trigonal AlP2N3 (#164) by PET-OMat-S (machine-learned potential) (remark: doubtful: it includes the strain energy of another functional's geometry) → formation energy per atom 0.03 eV/atom
hexagonal manganese copper germanide Mn2Cu3Ge (#194) by MS2 (remark: not the ground state) → formation energy per atom -0.03 eV/atom